Simulation summary

We ran HSE06 on RhPt3(111) surface (Pm-3m, cubic) (9.0 Å film) and found that its theoretical VBM–CBM gap is 0.00 eV.

When K2Na2Zn3CdBi2Sb2 (Cm, monoclinic) is calculated with LDA, the theoretical VBM–CBM gap is 0.00 eV.

We ran PBEsol on a (110) surface slab of NiAl5 (about 8 Å thick) and found that its theoretical VBM–CBM gap is 0.00 eV.

When Ti6Cd2P (P-62m, hexagonal) is calculated with r2SCAN, the theoretical VBM–CBM gap is 0.00 eV.